First-principles data

Within r2SCAN, quasi-harmonic to first order, B2 CuZn is found to have a direction-averaged linear expansion coefficient α$_L$(300 K) computed with the r2SCAN functional of 18.7 ppm/°C, a mode-averaged Grüneisen parameter at 300 K calculated with the r²SCAN functional of 2.31 and a (∂P/∂T)_V at 300 K (r2SCAN) of 7.35 MPa/K.